First-principles data

Formula & Space group & Method & Result \\
\hline
Pt2YMg & Fm-3m & LDA & E_form -1.00 eV/atom \\
2H-TaS2 & P6_3/mmc & rev-vdW-DF2 & D(E) averaged from about 0.2 eV below to about 0.2 eV above E_F 0.789 states/eV per atom \\